Simulation summary

amorphous InGaZnO4, O atom (bonded to 3 In and 1 Zn; 2.73 Å from the defect) at an O vacancy holding one H (charge +1; as H on metal; the missing O was bonded to 3 In; nearest metals In at 2.0 Å, In at 2.1 Å, In at 2.3 Å, Zn at 3.1 Å and In at 3.1 Å) / r2SCAN meta-GGA (remark: such values missed their lab check; a learned potential made the glass) / nuclear quadrupole coupling constant C_Q of ¹⁷O: -2.13 MHz / η_Q: 0.87